Computed values

monoclinic Ga2O3, C(O)–Be(Ga) center
functional: PBE0
remark: the host may rearrange around C_O(+2)
binding energy of the complex (positive = bound) for (Be(Ga)–C(O))^{•} formed from Be(Ga)′ + C(O)^{••}: 1.08 eV

monoclinic HfO2 in P21/c, Ta(Hf)–In(Hf) center
functional: HSE
binding energy of the complex (positive = bound) for (In(Hf)–Ta(Hf))^{•} formed from In(Hf)^{×} + Ta(Hf)^{•}: 0.08 eV
binding energy of the complex (positive = bound) for (In(Hf)–Ta(Hf))^{×} formed from In(Hf)′ + Ta(Hf)^{•}: 0.31 eV
binding energy of the complex (positive = bound) for (In(Hf)–Ta(Hf))′ formed from In(Hf)′ + Ta(Hf)^{×}: 0.09 eV
binding energy of the complex (positive = bound) for (In(Hf)–Ta(Hf))′′ formed from In(Hf)′ + Ta(Hf)′: -0.12 eV

monoclinic ZrO2, F(O)–Cl(O) center
functional: HSE
binding energy of the complex (positive = bound) for Fermi energy at mid-gap: 0.03 eV
binding energy of the complex (positive = bound) for Fermi energy at the conduction band edge: 0.37 eV
binding energy of the complex (positive = bound) for neutral defects: 0.37 eV

α-Al2O3 in R-3c, C(O)–C(Al) center
functional: HSE
remark: C_Al–C_O(+5) may not be converged; the host may rearrange around C_Al–C_O(+5); C_O(+4) may not be converged; a level of C_Al–C_O may be missing
binding energy of the complex (positive = bound) for (C(Al)–C(O))^{•••••} formed from C(Al)^{•} + C(O)^{••••}: 2.90 eV